CsCdBiCl6 [P312], on the lattice of TlCdBiCl6 by HSE06 -> theoretical direct gap E_g,dir 5.010 eV
SrAl2Se4 [I422], on the lattice of CaAl2Se4 by HSE06 -> theoretical direct gap E_g,dir 4.210 eV
InGa2Sb3 [I-4m2] by GW (G0W0 from HSE06) -> theoretical direct gap E_g,dir 0.722 eV
C54 RuAl2, ε_[010] = -0.75%, uniaxial by LDA (remark: doubtful: the gap is so narrow that the bands may be crossed or inverted) -> theoretical direct gap E_g,dir 1.251 eV
Rb2TlSbO4 [Imm2], at the lattice parameters of Rb2TlPO4 by HSE06 -> theoretical direct gap E_g,dir 4.052 eV
MoSnS4 [I-4] by HSE06 -> theoretical direct gap E_g,dir 0.363 eV
Si7C [Pmm2], ε_[010] = -1.2%, uniaxial by HSE06 -> theoretical direct gap E_g,dir 0.309 eV, energy difference ΔE with respect to the unstrained lattice 1.802 meV/atom, longitudinal stress in uniaxial tension (+) or compression (−) -2.783 GPa
Rb3TeF [Pm-3m], (001) in-plane biaxial strain of +3%, no out-of-plane cell relaxation by DD-r2SCANH+SOC -> theoretical direct gap E_g,dir 3.684 eV